Task: estimate the rev-vdW-DF2 result for the reaction Ni(Me-amd)2* + H* → Ni(Me-amd)* + HMe-amd* on Ni/Si-terminated NiSi(111) (HMe-amd: N,N'-dimethylacetamidine, Me-amd: N,N'-dimethylacetamidinate) (remark: this method missed its lab check).
Answer: activation barrier from the separately adsorbed reactants 1.67 eV

Q: What does LAK on r2SCAN geometries give for a Ga atom (neighbours O at 1.79, 1.82, 1.82 and 1.92 Å; nearest metal Zn at 2.94 Å; 2.55 Å from the defect) at interstitial H (charge +1; as a hydroxyl; nearest metals Ga at 2.6 Å, In at 2.8 Å, Ga at 2.9 Å, Zn at 3.0 Å and Zn at 3.4 Å) in InGaZnO$_{4}$ (amorphous, low density, 4.75 g/cm³) (remark: such values missed their lab check; a learned potential made the glass)?
A: The quadrupole coupling C_Q of ⁷¹Ga is 25.0 MHz and the field-gradient asymmetry η is 0.18.